{"formula": "orthorhombic Y3Au2Zn3", "sg": "Cmcm", "case": "(010) surface, 10.3 Å thin film", "xc": "r2SCAN meta-GGA", "WF [eV]": 3.13}
{"formula": "BaFe2H6", "case": "(10-11)-oriented film, thickness ≈ 9 Å, indices referred to the ordered cell, Cl substituted for the outermost H", "xc": "GGA-PBEsol", "remark": "doubtful: the cells may differ in a second way, such as a distortion that only some of them made, so their differences needn't come from the stated change", "magnetic moment [Bohr magnetons per atom]": 0.55}
{"formula": "HPbOI", "sg": "Pnma", "case": "(010) surface, 6.3 Å film", "xc": "HSE06 hybrid DFT", "film thickness measured between the outermost atomic centers [Å]": 5.488, "shortest interatomic contact [Å]": 0.963}
{"formula": "trigonal CoPdNi2", "sg": "P3m1", "xc": "GGA-PBEsol", "wavenumber of the lowest-lying optical phonon at the Brillouin zone centre (negative if imaginary) [cm^-1]": 87.31}
{"formula": "LiAlSe2", "sg": "I-42d", "xc": "PET-OMAD-S+D3(BJ) (machine-learned potential)", "atomic volume [Å³ per atom]": 21.9}
{"formula": "hexagonal MoRu2Co", "sg": "P-6m2", "case": "(11-20) surface, 8.1 Å thin film", "xc": "r2SCAN+rVV10", "WF [eV]": 4.23}
{"formula": "orthorhombic CDP (CsH2PO4)", "sg": "Fdd2", "xc": "SevenNet-l3i5 (machine-learned potential)", "ΔEf [eV atom⁻¹]": -1.85, "experimental value": "CsH2PO4 (P21/m): formation enthalpy = -374 kcal/mol (298 K)"}
{"formula": "HfZrCN", "sg": "P4mm", "case": "neutral Zr-on-Hf antisite (next to 1 C and 5 N), 48-atom cell, from the pure elements", "xc": "r2SCAN meta-GGA", "formation energy E_f [eV]": -0.09}
{"formula": "wurtzite-stannite CZGS", "sg": "Pmn21", "case": "tin dopant on a germanium site (SnGe), 1 of 4 replaced", "xc": "r2SCAN meta-GGA", "substitution energy E_sub [eV]": 0.03}
{"formula": "Fe3Al2Si", "sg": "P63/mmc", "case": "(10-10) surface, 4.1 Å film", "xc": "HSE06 hybrid DFT", "WF [eV]": 4.28}
{"formula": "monoclinic LuHOSe", "sg": "P21/m", "xc": "GGA-PBEsol", "atomic volume [Å³ per atom]": 15.5}
{"formula": "monoclinic ZrTiTe4", "sg": "P2/m", "case": "neutral nitrogen in an interstitial position (N_i), 48-atom host supercell", "xc": "vdW-DF", "DOS within ~0.4 eV of EF [states/eV per atom]": 0.386}
{"formula": "Y3PdAl3Si2", "case": "(10-10)-oriented film, thickness ≈ 12 Å, indices referred to the ordered cell", "xc": "HISS", "calculated band-gap energy [eV]": 0.00}
{"formula": "orthorhombic WPd2", "sg": "Immm", "case": "neutral palladium-on-tungsten antisite (PdW), 27-atom supercell, Pd-rich conditions", "xc": "HSE06 hybrid DFT", "remark": "doubtful: it includes the strain energy of another functional's geometry", "formation energy E_f [eV]": -0.17}
{"formula": "trigonal In2Ga2SeTe3", "sg": "P3m1", "case": "cadmium dopant on an indium site (CdIn) (site 1 of 2), 1 of 8 replaced", "xc": "r2SCAN+D3(BJ)", "substitution energy E_sub [eV]": 0.75}
{"formula": "orthorhombic Ga5NAs4", "sg": "Imm2", "case": "(100) surface, 3.8 Å thin film", "xc": "BEEF-vdW", "remark": "doubtful: it includes the strain energy of another functional's geometry", "γ_surf [J m-2]": 0.39}
{"formula": "hexagonal Zr6MnIn2", "sg": "P-62m", "xc": "PET-OMat-S (machine-learned potential)", "ΔEf [eV atom⁻¹]": -0.22}
{"formula": "hexagonal V4GaGeC2", "sg": "P-6m2", "xc": "r2SCAN+D3(BJ)", "DOS within ~0.2 eV of EF [states/eV per atom]": 0.487}
{"formula": "orthorhombic Ir6CoGa5", "sg": "Immm", "case": "(001) surface, 19.1 Å thin film", "xc": "MACE-MPA-0 (machine-learned potential)", "γ_surf [J m-2]": 1.26}
{"formula": "orthorhombic MgZnSe2", "sg": "Pmc21", "case": "arsenic dopant on a selenium site (AsSe) (site 2 of 2), 1 of 16 replaced", "xc": "DD-RSH-CAM", "calculated E_gap (HOMO-LUMO) [eV]": 1.734, "net spin magnetisation per cell [Bohr magnetons]": 1, "largest local spin magnetic moment μ_spin [Bohr magnetons]": 0.348}
{"formula": "monoclinic Y2Pt6Si", "sg": "C2/m", "case": "(001) surface, 11.7 Å thin film", "xc": "r2SCAN meta-GGA", "WF [eV]": 4.65}
{"formula": "MgAg3Ga3", "case": "(10-11)-oriented film, thickness ≈ 13 Å, indices referred to the ordered cell, Li substituted for the outermost Ag", "xc": "GGA-PBEsol", "DOS within ~0.2 eV of EF [states/eV per atom]": 0.281}
{"formula": "trigonal discandium carbide (Sc2C)", "sg": "P-3m1", "case": "(11-20) surface, 11.5 Å thin film", "xc": "HSEsol", "remark": "doubtful: it includes the strain energy of another functional's geometry", "γ_surf [J m-2]": 1.80}
{"formula": "brannerite UTi2O6", "xc": "PBEsol+U+SOC", "calculated band-gap energy [eV]": 1.10}
{"formula": "Ca2PtAl3", "sg": "R-3m", "case": "neutral C interstitial, 24-atom cell, from the pure elements", "xc": "PET-OMAD-S (machine-learned potential)", "formation energy E_f [eV]": 2.26}
{"formula": "monoclinic SrTeH6", "sg": "C2/m", "xc": "SevenNet-0 (machine-learned potential)", "θD from elastic constants [K]": 276.0}
{"formula": "orthorhombic CoGeTe", "sg": "Pbca", "case": "(001) surface, 16.5 Å thin film", "xc": "GGA-PBEsol", "electron affinity [eV]": 4.73}
{"formula": "rhombohedral CoCu", "sg": "R-3m", "case": "(11-20) surface, 6.2 Å thin film", "xc": "r2SCAN meta-GGA", "WF [eV]": 4.40}
{"formula": "tetragonal Cs2SrCdAs2", "sg": "P-4m2", "case": "germanium dopant on an arsenic site (GeAs), 1 of 16 replaced", "xc": "r2SCAN meta-GGA", "substitution energy E_sub [eV]": 1.91}
{"formula": "monoclinic Ba2YB2O6Cl", "sg": "P21/m", "case": "strontium dopant on an yttrium site (SrY), 1 of 4 replaced", "xc": "r2SCAN meta-GGA", "substitution energy E_sub [eV]": 4.56}
{"formula": "Ga4PAs2Sb", "sg": "Amm2", "xc": "DFT-LDA", "remark": "doubtful: the k-points may have missed a band edge, or a crossing of bands", "calculated E_gap (HOMO-LUMO) [eV]": 0.161}
{"formula": "tetragonal Ag4Cl2IBr", "sg": "I-4", "xc": "HSE12s", "calculated band-gap energy [eV]": 2.77}